Pnma Ir2Si(001) on I4/mmm Ba4Sb2O(001)
functional: r²SCAN+rVV10 with HSE06 band edges
remark: this method failed a lab check: a barrier's change between two metals on one substrate
n-type Schottky barrier: 0.26 eV
p-type Schottky barrier: 0.70 eV

CdS(000-1) contacted by ZrC
functional: DFT-r2SCAN
interfacial energy σ: -0.64 J m⁻²

monolayer α-In2Se3 (tetrahedral In down) on Tl(0001)
functional: r²SCAN+rVV10
work of adhesion W_adh for rigid separation: 0.377 J m⁻²
vertical separation dz at the interface: 3.191 angstrom
contact work function: 3.602 eV
shift of the vacuum level caused by the 2D overlayer: 1.784 eV

trigonal Ca(OH)2(0001) on fcc Cu(100)
functional: r²SCAN+rVV10
remark: an idealized interface; this method failed its lab check
frozen-ion inverse interfacial capacitance: -0.4 m²/F
clamped-ion EOT penalty: -0.1 angstrom